Simulation summary

compound & case & method & remark & ⁷¹Ga quadrupole coupling C_Q (eQV_zz/h) [MHz] \\
\hline
low-density amorphous structure of InGaZnO₄ at 5.53 grams per cubic centimetre & Ga atom (bonded to 4 O; 3.05 Å from the defect) at an O vacancy holding one H (charge +1; as H on metal; the missing O was bonded to 1 Ga and 2 Zn; nearest metals Ga at 1.7 Å, Zn at 2.0 Å, Ga at 3.0 Å, Zn at 3.1 Å and Ga at 3.7 Å) & LAK on r²SCAN geometries & such values missed their lab check; a learned potential made the glass & 12.1 \\